{"formula": "ordered Zr0.5Ti0.5Cr2", "sg": "P-3m1", "xc": "the RPA on formation and cohesion (on r²SCAN's orbitals)", "remark": "from hcp Ti", "formation energy in the random phase approximation [eV/atom]": -0.06}
{"formula": "MnCo5Ga2", "sg": "I4/mmm", "xc": "the RPA on formation and cohesion (on r²SCAN's orbitals)", "remark": "from α-Mn and ferromagnetic hcp Co", "formation energy in the random phase approximation [eV/atom]": -0.05}
{"formula": "manganese chromite", "sg": "Fd-3m", "xc": "the RPA on formation and cohesion (on r²SCAN's orbitals)", "remark": "from α-Mn, antiferromagnetic bcc Cr and O2 molecules", "formation energy in the random phase approximation [eV/atom]": -2.275}
{"formula": "Sr2Sn3O8", "sg": "P63mc", "xc": "the RPA on formation and cohesion (on r²SCAN's orbitals)", "remark": "from white Sn", "formation energy in the random phase approximation [eV/atom]": -2.288}
{"formula": "Mn2Co3Si", "sg": "P-3m1", "xc": "the RPA on formation and cohesion (on r²SCAN's orbitals)", "remark": "from α-Mn and ferromagnetic hcp Co", "formation energy in the random phase approximation [eV/atom]": -0.236}
{"formula": "Zr3S", "sg": "Cmcm", "xc": "the RPA on formation and cohesion (on r²SCAN's orbitals)", "remark": "from hcp Zr", "formation energy in the random phase approximation [eV/atom]": -0.89}
{"formula": "yttrium orthovanadate", "sg": "I41/amd", "xc": "the RPA on formation and cohesion (on r²SCAN's orbitals)", "formation energy in the random phase approximation [eV/atom]": -3.17}
{"formula": "Ca6N3H2Br", "sg": "P-3m1", "xc": "the RPA on formation and cohesion (on r²SCAN's orbitals)", "formation energy in the random phase approximation [eV/atom]": -1.08, "RPA atomization energy per atom [eV/atom]": 3.53}
{"formula": "C6H6O8N4", "sg": "P21/c", "xc": "the RPA on formation and cohesion (on r²SCAN's orbitals)", "formation energy in the random phase approximation [eV/atom]": -0.26, "RPA atomization energy per atom [eV/atom]": 4.23}
{"formula": "K2MgH4", "sg": "I4/mmm", "xc": "the RPA on formation and cohesion (on r²SCAN's orbitals)", "formation energy in the random phase approximation [eV/atom]": -0.36}
{"formula": "Sr2O(CN2)", "sg": "Pnma", "xc": "the RPA on formation and cohesion (on r²SCAN's orbitals)", "formation energy in the random phase approximation [eV/atom]": -1.52, "RPA atomization energy per atom [eV/atom]": 5.22}
{"formula": "Pt8In", "sg": "I4/mmm", "xc": "the RPA on formation and cohesion (on r²SCAN's orbitals)", "remark": "from fcc In", "formation energy in the random phase approximation [eV/atom]": -0.22}